First-principles data

[r2SCAN] a-In-Zn-O (cation ratio In:Zn = 1:2), Zn atom (bonded to 4 O; 3.19 Å from the defect) at an O vacancy with one H 2.5 Å away (charge -1; as H on metal; the missing O was bonded to 1 In and 3 Zn; the metals nearest to the vacant site are In at 1.6 Å, Zn at 1.8 Å, Zn at 1.8 Å, Zn at 2.1 Å and In at 3.4 Å) (remark: such values missed their lab check; a learned potential made the glass; it may ionize in a larger cell; metals trap two of the electrons, and in HSE06 such forms are almost never as stable as charge +1): ⁶⁷Zn NMR quadrupolar coupling parameter C_Q = 21.7 MHz, electric field gradient asymmetry parameter = 0.79
[ωB97M-V//ωB97X-D3(BJ)] reactant adduct in the vapor-phase protolysis step Si(OCH3)(OH)3 + H2O → Si(OH)4 + CH3OH, S = 0 (remark: not checked against measurements): ΔH_298 with respect to the isolated reactants = -31.1 kJ/mol
[LAK on r2SCAN geometries] a-In-Ga-O (cation ratio In:Ga = 2:1), Ga atom (neighbours O at 1.80, 1.88 and 1.90 Å; H at 1.73 Å; nearest metal In at 3.21 Å; 1.73 Å from the defect) at an O vacancy holding one H (charge +1; as H on metal; the missing O was bonded to 2 In and 1 Ga; nearest metals Ga at 1.9 Å, In at 2.1 Å, In at 2.2 Å, In at 3.4 Å and In at 3.6 Å) (remark: such values missed their lab check; a learned potential made the glass): nuclear quadrupole coupling constant C_Q of ⁷¹Ga = -22.6 MHz, electric field gradient asymmetry parameter = 0.72
[optB88-vdW//rev-vdW-DF2] reaction HiPr-amd* → iPr-amd* + H* on Ni/Si-terminated NiSi(010) (axes b < a < c), HiPr-amd: N,N'-diisopropylacetamidine, iPr-amd: N,N'-diisopropylacetamidinate (remark: not checked against measurements): ΔrE for separately adsorbed species = -0.39 eV